At the r²SCAN+rVV10 level, the reaction SiH2Cl2 → SiH2Cl* + Cl* (dissociative adsorption) on bare Au(111) surface (surface cell area 1.16 nm²) shows a Si-Cl distance at the transition state (a bond that the reaction breaks) of 2.71 Å and a lower bound on the transition state's imaginary frequency of 199 cm-1.

At the r²SCAN+rVV10 level, the etch step (*Ge)2(*GeCl)SiCl + Cl(g) → (*Ge)(*GeCl)SiCl2 + *Ge• (Cl• breaking the Si-Ge back bond, from the Si side) on 2×1-reconstructed Si0.5Ge0.5(100) surface, one Cl per dimer atom (Si site with initial d(Si–Cl) = 2.04 Å and d(Si–Ge) = 2.38, 2.39, 2.46 Å, 1.22 nm² supercell) (remark: one random arrangement of the alloy; the saddle may be that of another motion) shows a Si-Cl distance at the transition state (a bond that the reaction forms) of 5.02 Å, a Si-Ge distance at the transition state (a bond that the reaction breaks) of 2.39 Å and a lower bound on the transition state's imaginary frequency of 19 cm-1.